First-principles data

Within DFT (r2SCAN), PdRu4Sc5 (P4/mmm) is found to have a modulus of rigidity (G) of 58.3 GPa, a tensile modulus of 154 GPa, a ν of 0.32, a density of 7.38 g/cm3, a B of 144 GPa and a universal elastic anisotropy index of 0.44.

Sr2AlSn3 (Cm) was studied in DFT (r2SCAN), where its modulus of rigidity (G) equals 18.1 GPa, its tensile modulus equals 47.0 GPa, its ν equals 0.30, its density equals 5.23 g/cm3, its B equals 37.2 GPa and its universal elastic anisotropy index equals 1.4.

Within r2SCAN+U, B4CuO10Y2 (P21/c) is found to have an EFG Vzz (Y) of 8.36 ×10²¹ V/m², an asymmetry parameter of the electric field gradient at Y of 0.36, an EFG Vzz (Cu) of -17.4 ×10²¹ V/m², an asymmetry parameter of the electric field gradient at Cu of 0.45, a magnitude of the Cu quadrupole coupling constant of 92.3 MHz and a highest nuclear quadrupole resonance frequency of copper of 47.7 MHz.

Sr3Al8 (Immm) was studied in DFT (r2SCAN), where its volume-normalised absorption cross-section of a small spherical particle in water over 400–700 nm equals 14 μm²/μm³ and its volume-normalised absorption cross-section of a small spherical particle in water over 700–1350 nm equals 5.9 μm²/μm³.

SnGeSe3 (P-31m) was studied in r2SCAN+rVV10, where its EFG Vzz (Sn) equals 0.04 ×10²¹ V/m², its EFG Vzz (Ge) equals -5.27 ×10²¹ V/m², its asymmetry parameter of the electric field gradient at Ge equals 0.00, its magnitude of the Ge quadrupole coupling constant equals 25.0 MHz, its highest nuclear quadrupole resonance frequency of germanium equals 4.16 MHz and its EFG Vzz (Se) equals 22.6 ×10²¹ V/m².

Within DFT (r2SCAN), AlAu6Cu2 (P42/mnm) is found to have a density of states at the Fermi level of 0.29 per eV per atom.

Within DFT (r2SCAN), Mg2Co3Zn (R-3m) is found to have a width of the hyperbolic region of 0.00 eV and an average imaginary part of the interband relative permittivity (800–2500 nm) of 39.

Within DFT (r2SCAN), Ba2Ag4Zn3Al (P-4m2) is found to have a density of states at the Fermi level of 0.46 per eV per atom.